Compound, Case, Functional, Remark, Smallest bonded Si–Si distance [Å], Upper end of the Si–Si bond-length range [Å], Si–O bond length to the adsorbate [Å]
"Si(110), with one H on each top Si atom", "surface Si atom (bonded to 3 Si, and to O of the adsorbate; 0.1 Å above the adsorbate-free surface's top heavy atom) beside reacted acetylacetone (enol) (turned into C5H9O2 (with H from the slab, on Si)), coverage 0.80 per nm²", r²SCAN+rVV10, other products may be lower, 2.35, 2.36, 1.67